Computed values

Calculations on SrCaSb (I4/mmm, tetragonal) with hybrid DFT (HSE06) yield a computed direct gap E_g,dir of 0.772 eV.